Computed values

crystal	symmetry	system	theory	remark	result
gas-phase ion-pair formation e⁻ + RhCp(CO)(OH2) → RhCp(OH2)⁻ (as loosely held pieces) + CO⁺ + e⁻	-	-	r2SCAN-D4//ωB97X-D3(BJ)	not checked against measurements	thermochemical threshold energy at 0 K 15.78 eV
adsorbate-free (101̄0) surface of wurtzite-type ZnO	-	reaction Hf(NMe2)4 → Hf(NMe2)3* + NMe2* (dissociative adsorption), 1.34 nm² surface cell	r2SCAN+rVV10	-	length of the new Hf-O bond in the product 2.11 Å; length of the new N-Zn bond in the product 1.91 Å
wz-AlN:Zn,Hf with 4.17% Zn and 4.17% Hf as percentages of all cation sites	-	cell and ions relaxed to zero stress, single Al₄₄Zn₂Hf₂N₄₈ SQS cell	LDA	the same calculation in r2SCAN+rVV10 missed its lab check	optical permittivity perpendicular to c 4.67; optical permittivity along c 4.93
gaseous Si2Br6	-	name: hexabromodisilane	binary-encounter-Bethe (BEB) theory on Hartree-Fock orbitals with an ωB97M-V threshold	not checked against measurements	electron-impact ionization rate coefficient (Maxwellian electrons, kT = 2 eV) 6.1e-16 m³/s; electron-impact ionization rate coefficient (Maxwellian electrons, kT = 3 eV) 5.7e-15 m³/s; electron-impact ionization rate coefficient (Maxwellian electrons, kT = 5 eV) 4e-14 m³/s; electron-impact ionization rate coefficient (Maxwellian electrons, kT = 10 eV) 2.1e-13 m³/s
self-trapped hole center in the peroxide configuration (q = +2) in amorphous In-Ga-Zn oxide (1:3:6 cation ratio)	-	-	HSE06 (relaxed in HSE06)	a learned potential made the glass; not checked against measurements, and a related check on crystals missed	standard deviation over sites at the top of the valence band of the effective correlation energy U 0.40 eV
free-standing (011) slab of polar orthorhombic (Pca21) ZrO₂ with 8 cation layers	-	38 Å² surface cell, each face with 1 O replaced at 2 F per O, polar along [001], faces identified by polarization as cut	r2SCAN on r2SCAN+rVV10 geometries	not checked against measurements; the film left that phase as it relaxed, and what it became depends on the search; rough, as the bare film leaves this phase	energy change from the bare film (per O replaced by 2 F, taking up HF and giving off H2O, negative if favorable) -2.164 eV
CH₃CH(C)CH₃ on the mixed aluminum/cobalt-terminated CoAl (110) surface	-	-	r2SCAN+rVV10//rev-vdW-DF2	the same calculation in rev-vdW-DF2 missed its lab check; the slab's lower magnetic state isn't used	formation energy (against CH4(g) and H2(g)) 2.46 eV
Al(CH3CH(CH2)CH3) adsorbed on Al/Sc-terminated Al3Sc(111)	-	-	rev-vdW-DF2	-	shortest bond from adsorbate Al to surface Al 2.58 Å; Al-C bond length within the adsorbate 1.99 Å; longest C-C bond length within the adsorbate 1.54 Å
tungsten mononitride	Pm3̄m, cubic	gold incorporated on the tungsten sublattice (Au_W)	RPBE on r2SCAN geometries	not checked against measurements	solution energy (against bulk Au and bulk W) 4.96 eV
interstitial N at the coincidence interface of Si-terminated CoSi2(111) with two sheets of graphene	-	one solute atom in 1.10 nm², cells matched 3:7 at the surfaces, in-plane twist 10.9°, graphene strains 0.1% and 0.1%	r2SCAN+rVV10	the same calculation in r2SCAN missed its lab check; an idealized interface, with no sites tried inside the graphene	Rice-Wang change in the work of separation per solute atom (negative if embrittling) (solute on the graphene fracture surface) 4.04 eV; change in the work of separation per area (solute on the graphene fracture surface) 0.59 J/m²
OH⁻ attack on a SiF₃-SnH₃ cluster representing SiGeSn with Si–Sn bond rupture in aqueous medium	-	explicit solvation by 3 further H2O, 1 mol dm⁻³ etchant, by an associative mechanism	PBE0-D3(BJ)/SMD//B3LYP-D4	this method missed its lab check	Gibbs energy of the reactant complex relative to the separated reactants (25 °C) 37.8 kJ/mol; Gibbs energy of the first intermediate relative to the separated reactants (adduct, 25 °C) -61.8 kJ/mol; Gibbs energy of the second transition state relative to the separated reactants (Si-Sn breaks, 25 °C) -46.0 kJ/mol; Gibbs energy of the second intermediate relative to the separated reactants (with the bond broken and a new group on the center, 25 °C) -69.4 kJ/mol; Gibbs energy of the third transition state relative to the separated reactants (Si-O forms, 25 °C) -61.4 kJ/mol; Gibbs energy of the third intermediate relative to the separated reactants (with the bond broken and a new group on the center, 25 °C) -76.2 kJ/mol
O vacancy in a stack of orthorhombic Hf0.5Zr0.5O2 between TiN(111) electrodes	-	in orthorhombic Hf₀.₅Zr₀.₅O₂, 3.6 Å from the outermost electrode plane at interface 2, site coordinated by 2 Hf and 1 Zr, 6.3×10¹³ cm⁻²	HSE06	one site in one model; includes a false magnetism of the electrode; only its sign was checked against measurements	shift of the electron barrier (positive if the effective work function rises) 0.04 eV
amorphous ternary oxide containing gallium and zinc in a mole ratio of 5 to 1	-	O atom (bonded to 3 Ga at 1.81 to 1.96 Å), melt-quench model no. 1, without defects	r2SCAN with semicore states	such values missed their lab check; a learned potential made the glass; the sign means little, as η is near 1	quadrupole coupling C_Q of ¹⁷O 5.15 MHz
WF₆ on amorphous HfO₂ bearing 6.7 nm⁻² F	-	molecularly adsorbed at 0.84 per nm²	ωB97M-V//r2SCAN+rVV10	not checked against measurements; one small patch, and a learned potential made the glass; the surface is metastable, as it has a lower form; a bond of the surface opens	adsorption energy (negative if bound) -1.71 eV
reaction POI(g) → PO(g) + I(g)	-	-	ωB97M-V//ωB97X-D3(BJ)	not checked against measurements	bond dissociation energy at 0 K 2.26 eV
amorphous indium gallium zinc oxide with an atomic ratio of In:Ga:Zn = 10:1:1	-	O atom (neighbours In at 2.08 Å (which has 6 O), In at 2.18 Å (6 O), In at 2.26 Å (6 O), In at 2.63 Å (5 O); 2.6 Å from the defect) at an O vacancy (charge 0; the missing O was bonded to 2 In and 1 Zn; nearest metals In at 1.7 Å, In at 1.9 Å, Zn at 2.1 Å, In at 3.4 Å and In at 3.5 Å), broadened by 1 eV, energy scale aligned to the experimental peak of ZnO	r2SCAN with a full core hole	not checked against measurements; a learned potential made the glass; it may ionize in a larger cell	peak cross-section of the O K-edge absorption (1st of 2 peaks) 1.15 Mb; peak cross-section of the O K-edge absorption (2nd of 2 peaks) 0.69 Mb
MgCp2 adsorbed on bare rutile SnO2(110)	-	molecularly adsorbed at 0.78 per nm²	RPBE-D3//r2SCAN+rVV10	not checked against measurements; partly dissociated, with a bond stretched by over 18%; depends on the slab's thickness	adsorption energy (negative if bound) -2.75 eV
reaction TaCl₂Br(g) + e⁻ → TaCl₂⁺(g) + Br(g) + 2e⁻	-	-	CCSD(T)//ωB97X-D3(BJ)	not checked against measurements; a ground state's spin is unsure	thermochemical threshold energy at 0 K 11.81 eV
reaction Pt(CO)₂(OH₂)(g) + e⁻ → Pt(CO)(OH₂)⁻(g) + CO(g)	-	-	ωB97M-V//ωB97X-D3(BJ)	not checked against measurements	thermochemical threshold energy at 0 K 0.47 eV
amorphous ternary oxide containing indium and zinc in a mole ratio of 1 to 2	-	O atom (of a hydroxyl; neighbours Zn at 2.04 Å (which has 4 O), In at 2.17 Å (4 O), In at 2.35 Å (6 O); H at 1.004 Å; 1.0 Å from the defect) at an O vacancy holding two H (charge +2; as one H on metal and a hydroxyl; the missing O was bonded to 2 In and 2 Zn; nearest metals Zn at 2.0 Å, In at 2.1 Å, In at 2.6 Å, Zn at 3.0 Å and Zn at 3.0 Å)	LAK ΔSCF on r2SCAN geometries	a learned potential made the glass; without the cell's charged background, about 0.2 eV higher per unit of positive charge	core-level O 1s binding-energy shift (relative to its element's mean in the defect-free film) 1.74 eV
free-standing (011) slab of antipolar orthorhombic (Pbca) Hf₀.₅Zr₀.₅O₂ with 3 cation layers	-	indices defined for lattice constants 10.0, 5.2, 5.1 Å, hafnium and zirconium occupying alternate planes, nothing adsorbed	r2SCAN+rVV10	not checked against measurements; the film left that phase as it relaxed, and what it became depends on the search	excess stress per face along the cell's 7.29 Å edge (positive if tensile) 0.93 N/m; excess stress per face perpendicular to the cell's 7.29 Å edge (positive if tensile) 1.70 N/m; magnitude of the shear excess stress per face along the cell's 7.29 Å edge 0.35 N/m
the gas-phase ligand exchange AlH(CH3)2 + SiH3N(CH3)2 → AlH(N(CH3)2)(CH3) + SiH3CH3	-	-	r2SCAN-D4//ωB97X-D3(BJ)	not checked against measurements	reaction enthalpy at 298 K -54.0 kJ/mol
Si₃₀C₁₀O₅₅H₃₀ supercell representing OSG (SiCOH) with 1 terminal methyl per 3 Si	-	one NH3 molecule, one amorphous cell, at its Si10O10 ring bottleneck, nearest atom 0.9 Å from the center in the gas-free matrix, minimum penetrant–matrix distance H–O 2.10 Å	r2SCAN on r2SCAN+rVV10 geometries	not checked against measurements; the glass is a bond-switching model; a lower path may be missing	barrier to permeation (highest point of the easiest path through the glass, relative to the free gas) 0.54 eV; barrier to diffusion (highest point of the easiest path through the glass, relative to the lowest site) 0.79 eV
gas-phase reaction Si(CH3)3(OCH(CH2N(CH3)2)(CH3)) → CH3CHCHN(CH3)CH3 + Si(CH3)3(OH)	-	-	transition-state theory on PBE0-D3(BJ) with Lindemann falloff	the same calculation in ωB97M-V missed its lab check on main-group rates	log10 of the rate constant in s⁻¹ (300 °C, in 100 Pa of N2) -9.2